When thermal ALD of Ru on Ru(10-11) using (ethylbenzene)(1,3-cyclohexadiene)Ru(0) followed by H2 (doses: 10 Pa for 2 s then 100 Pa for 10 s, with 5 s purges, PhEt: ethylbenzene, chd: 1,3-cyclohexadiene) is calculated with a mean-field microkinetic model on optB88-vdW//rev-vdW-DF2 (worse than guessing on published processes) (remark: this model missed its lab check; the model has no sink for the precursor's carbon, so any that stays limits growth; no growth of Ru, with solid C favoured; that may be false, as this functional puts deposition too far uphill), the net Ru GPC at 100 °C is 0.00 atoms/nm² and the net Ru GPC at 200 °C is 0.041 atoms/nm². When an Ag dopant on a Zn site adjacent to a Zn vacancy in wurtzite zinc oxide (P63mc) (charge 0, spin 1/2, about Cs symmetry, nucleus: Zn with 4 O at 1.97 to 1.98 Å, 2.99 Å from the atom with the most spin) is calculated with r²SCAN on HSE06 geometries, the C_Q(⁶⁷Zn) is -0.50 MHz and the atomic spin population (Voronoi partitioning) is -0.003 electrons. When non-polar orthorhombic (Pbcn) Hf0.5Zr0.5O2 with N on 3.12% of the anion sites and F on 3.12% of the anion sites (stress-free, one quasi-random Hf16Zr16O60N2F2 cell) is calculated with r²SCAN+rVV10, the effective coordination number (ECN) of Hf is 5.8, the mean interatomic distance from Hf to its bonded neighbors is 2.085 Å, the effective coordination number (ECN) of Zr is 5.7, the mean interatomic distance from Zr to its bonded neighbors is 2.095 Å, the effective coordination number (ECN) of O is 2.9 and the mean interatomic distance from O to its bonded neighbors is 2.088 Å. We ran LAK with a full core hole on r²SCAN geometries on an O atom (neighbours Ga at 1.84 Å (which has 4 O), In at 2.09 Å (5 O), Ga at 2.19 Å (5 O)) in amorphous indium gallium oxide with an atomic In:Ga ratio of 1:1 (defect-free, quenched sample 8, 1 eV broadening, energy scale calibrated to ZnO's measured peak) (remark: such values missed their lab check; a learned potential made the glass) and found that its O K-edge absorption onset at a cross section of 0.25 Mb is 531.42 eV, its centre of gravity of the oxygen K-edge X-ray absorption spectrum over 528–548 eV is 538.73 eV, its X-ray absorption peak energy E_p (O K edge, 1st of 5 peaks) is 533.8 eV, its E_peak (O K-edge XAS, 2nd of 5 peaks) is 535.7 eV, its E_peak (O K-edge absorption, peak 3 of 5) is 538.0 eV and its 4th peak energy in O K-XANES (of 5 peaks) is 540.4 eV.